With r²SCAN, we obtain for orthorhombic Ta<sub>2</sub>Cr<sub>4</sub>Si<sub>5</sub> (tantalum chromium silicide) [Ibam] a net spin moment of 0.00 μB/atom.
Calculations on Rb4UBr7 [C2/m] with r²SCAN+U shifted to the HSE06 gap yield a calculated absorption edge offset above E<sub>g</sub> of 0.01 eV, an absorption threshold for vertical transitions at α = 10 μm⁻¹ of 5.74 eV, a 589 nm absorption coefficient due to k-conserving transitions of 0.00 per μm and a theoretical maximum power conversion efficiency of a 0.5 μm thick solar cell from direct absorption of 8.6 %.